First-principles data

| formula | symmetry | theory | energy relative to the Pa-3 structure [meV/atom] |
|---|---|---|---|
| CO2-III | Cmce | MACE-MPA-0+D3(BJ) (machine-learned potential) | 5.35 |